Simulation summary

r2SCAN meta-GGA run on CoNi5Si6 in Pmm2 finished: B0 = 188 GPa